Task: estimate the r²SCAN result for Ni2 Pt1 Si1 (I4/mcm, #140).
Answer: bulk modulus B_0 231 GPa

Task: estimate the r²SCAN result for Au2 Sr1 (P6/mmm, #191).
Answer: bulk modulus B_0 59 GPa